Simulation summary

Task: estimate the DFT-r2SCAN result for TaSi2C3 in P3m1.
Answer: computed band gap 0.00 eV